{"compound": "C6H6BFO2", "space_group": "P21/c", "system": "+2% biaxial strain in (010), no Poisson relaxation", "method": "r2SCAN+D3(BJ)", "remark": "doubtful", "hole effective mass (harmonic mean over directions) [mₑ]": 3.881}
{"compound": "PaRbF6", "space_group": "Cmme", "system": "at a pressure of 5 GPa", "method": "DFT (r2SCAN)", "remark": "doubtful", "hole effective mass (harmonic mean over directions) [mₑ]": 6.298}
{"compound": "SnHf2GeO8", "space_group": "Cmmm", "method": "vdW-DF", "hole effective mass (harmonic mean over directions) [mₑ]": 1.897}
{"compound": "PbH3BrClF", "space_group": "Pnma", "method": "r2SCAN+D3(BJ)", "hole effective mass (harmonic mean over directions) [mₑ]": 2.686}
{"compound": "ScCuTe2", "space_group": "I-42d", "method": "DFT-PBEsol", "hole effective mass (harmonic mean over directions) [mₑ]": 1.601}
{"compound": "zinc-blende Si0.5Ge0.5", "system": "[001] axis strained by +2%, remaining dimensions unchanged", "method": "rSCAN", "hole effective mass (harmonic mean over directions) [mₑ]": 0.151, "ΔE vs. the undeformed cell [meV/atom]": 3.911, "uniaxial stress σ (positive in tension) [GPa]": 2.928}
{"compound": "VCoSi", "space_group": "R-3m", "method": "DFT (r2SCAN)", "remark": "doubtful: the gap is so narrow that the bands may be inverted", "hole effective mass (harmonic mean over directions) [mₑ]": 1.275}
{"compound": "GaSnBO4", "space_group": "Pnma", "method": "TASK", "hole effective mass (harmonic mean over directions) [mₑ]": 1.826}
{"compound": "Hf2N2O", "space_group": "C2/m", "system": "(001)-plane biaxial strain: +2%", "method": "DFT-PBEsol", "hole effective mass (harmonic mean over directions) [mₑ]": 0.877, "ΔE vs. the undeformed cell [meV/atom]": 11.48, "mean in-plane stress σ∥ (positive = tensile) [GPa]": 7.872}
{"compound": "Pb2ZrBaO6", "space_group": "P4mm", "method": "DFT (r2SCAN)", "remark": "doubtful", "hole effective mass (harmonic mean over directions) [mₑ]": 0.702}
{"compound": "AlScMgTe4", "space_group": "I-4", "system": "[110] axis strained by +1%, remaining dimensions unchanged", "method": "DFT (r2SCAN)", "remark": "doubtful", "hole effective mass (harmonic mean over directions) [mₑ]": 0.980}
{"compound": "CaNbVO6", "space_group": "Cm", "method": "r2SCAN+rVV10", "remark": "doubtful", "hole effective mass (harmonic mean over directions) [mₑ]": 4.072}
{"compound": "SnGe2Br6", "space_group": "C2/m", "method": "r2SCAN+rVV10", "remark": "doubtful", "hole effective mass (harmonic mean over directions) [mₑ]": 1.588}
{"compound": "C2H6Cl5TaTe", "space_group": "Cmc21", "method": "r2SCAN+rVV10", "hole effective mass (harmonic mean over directions) [mₑ]": 1.712}
{"compound": "Na3Sr3Sb2Bi", "space_group": "P-62m", "method": "rVV10+U+SOC", "hole effective mass (harmonic mean over directions) [mₑ]": 0.140}
{"compound": "SrHgGeSe4", "space_group": "Ama2", "method": "DFT (r2SCAN)", "hole effective mass (harmonic mean over directions) [mₑ]": 0.625}